crystal & case & method & remark & migration barrier at -1% strain under uniaxial stress along [100] in the most favourable orientation [eV] \\
\hline
alpha-Ti & F interstitial migration, path: the lowest for long-range travel & DFT (PBEsol) & it may have changed its form; this method missed its lab check & 1.334 \\